{"formula": "adsorbate-free Pt(111)", "case": "surface Pt atom (bonded to H and 9 Pt; level with the adsorbate-free surface's top heavy atom; one of 5 alike) beside reacted AsH3 (split into As (on Pt) and 3 × H (on Pt)), areal coverage of 0.94 per square nanometer", "xc": "RPBE ΔSCF on r2SCAN+rVV10 geometries", "remark": "its lab check passed, but had no case like this; other products may be lower", "Pt 4f7/2 binding energy (referenced to the Fermi level, calibrated to one measured line) [eV]": 70.89, "Pt 4f7/2 chemical shift referenced to the substrate's own Pt 4f7/2 line [eV]": -0.17}